Computed values

O12Sb5Sm3 [I-43m]
functional: DFT-r2SCAN
remark: signs depend on the cell's orientation
piezoelectric polarisation per unit strain, e14: 0.27 C m⁻²

Cu6SnWSe8 [F-43m], at 300 K
functional: DFT-r2SCAN
3rd-order/2nd-order force ratio in percent for thermal displacements with classical statistics: 21
four-phonon scattering as a percentage of all scattering of heat-carrying phonons: 13
100 × κC/(κP + κC): 3

Heusler AlPd2Sc [Fm-3m]
functional: DFT-r2SCAN
bulk resistivity at room temperature: 20.0 μΩ-cm

Cu2HgSeSiTe3 [Cm]
functional: HSE06+SOC
thermopower S (undoped, best-conducting direction, 300 K): 15 μV K⁻¹
thermopower S (undoped, best-conducting direction, 600 K): -147 μV K⁻¹
thermopower S (undoped, best-conducting direction, 900 K): -171 μV K⁻¹
intrinsic thermopower along the second most conductive direction at room temperature: -453 μV K⁻¹
intrinsic thermopower along the second most conductive direction at 600 K: -276 μV K⁻¹
intrinsic thermopower along the second most conductive direction at 900 K: -201 μV K⁻¹

As3Rb2 [Fmmm]
functional: r2SCAN+rVV10
largest phonon frequency in the Brillouin zone: 288 cm⁻¹
⟨ωph⟩: 111 cm⁻¹
ΘD from the first moment of the phonon DOS: 214 K
largest phonon band gap: 69 cm⁻¹
zero-point vibrational energy: 20.7 meV/atom
specific heat at constant volume at 298 K: 0.305 kJ/(kg K)

BiInNi2Zr2 [I-42d]
functional: HSE06+SOC
σ/τ (undoped, 300 K): 0.00027 ×10¹⁸ per Ω m s
σ/τ (undoped, 600 K): 0.10 ×10¹⁸ per Ω m s
σ/τ (undoped, 900 K): 0.94 ×10¹⁸ per Ω m s

Na4P4O12·4H2O [P-1], CB electrons
functional: r2SCAN+SOC
thermopower at room temperature for a doping level of 1e+18 cm⁻³: -415 μV K⁻¹
thermopower at room temperature for a doping level of 1e+19 cm⁻³: -223 μV K⁻¹
thermopower at room temperature for a doping level of 1e+20 cm⁻³: -74 μV K⁻¹

BaN3Ni [C2/m]
functional: r2SCAN+SOC
remark: The undoped crystal's own electrons and holes change the coefficient by 10 μV/K or more up to 10¹⁹ per cm³ at 600 K and up to 10²⁰ at 900 K, and the second set's often at heavier doping and lower temperature too. Those values, of which some even have their sign reversed, hang on the gap, and on giving electrons and holes the same relaxation time. r2SCAN usually makes a gap too narrow. HSE06 gives these bands a gap of 1.66 eV; The holes are so heavy that they may hop rather than move in bands, which the calculation assumes
intrinsic carrier concentration at room temperature: 7.2e+15 cm^-3
intrinsic carrier concentration at 600 K: 5.7e+18 cm^-3
intrinsic carrier concentration at 900 K: 5.9e+19 cm^-3

Ruddlesden–Popper O7Sr3V2, V(2p3/2) photoemission peak
functional: r2SCAN+U
EB referred to the valence-band maximum (VBM): 515.74 eV

F6GaIn3 [Fmmm]
functional: r2SCAN+SOC
remark: The undoped crystal's own electrons and holes change the coefficient by 10 μV/K or more up to 10¹⁸ per cm³ at 900 K, and the second set's often at heavier doping and lower temperature too. Those values hang on the gap, and on giving electrons and holes the same relaxation time. r2SCAN usually makes a gap too narrow. HSE06 gives these bands a gap of 1.83 eV
Seebeck coefficient S of the undoped material at 900 K: -316 μV K⁻¹

anosovite-type tritantalum pentanitride, CB electrons
functional: HSE06+SOC
thermopower at 600 K for a doping level of 1e+18 cm⁻³: -574 μV K⁻¹
thermopower at 600 K for a doping level of 1e+19 cm⁻³: -378 μV K⁻¹
thermopower at 600 K for a doping level of 1e+20 cm⁻³: -194 μV K⁻¹
thermopower at 600 K for a doping level of 1e+21 cm⁻³: -70 μV K⁻¹

Ca3WO6 [R-3], electrons
functional: r2SCAN+SOC
peak thermoelectric power factor per relaxation time at room temperature: 10 ×10¹⁰ W/(m K² s)
peak thermoelectric power factor per relaxation time at 600 K: 11 ×10¹⁰ W/(m K² s)
peak thermoelectric power factor per relaxation time at 900 K: 9.7 ×10¹⁰ W/(m K² s)

Na3Ca2TaO6 [Fddd]
functional: DFT-r2SCAN
E above hull: 0.0 meV/atom
crystal binding energy relative to isolated atoms: 5.47 eV atom⁻¹
density: 4.65 g cm⁻³
spin-orbit-corrected formation energy per atom: -2.770 eV atom⁻¹

Bi2OSe2 [Cmc21]
functional: r2SCAN and r2SCAN+rVV10
maximum polar-mode LO frequency ωLO: 483 cm⁻¹

CdSeTe4Zn4 [Imm2]
functional: r2SCAN and r2SCAN+rVV10
maximum polar-mode LO frequency ωLO: 226 cm⁻¹

AlInMgTe4 [I-4], 600 K
functional: r2SCAN+rVV10
a-axis lattice thermal conductivity: 1.6 W/m-K
lattice thermal conductivity along the b axis: 1.6 W/m-K
LTC along the c-axis: 1.7 W/m-K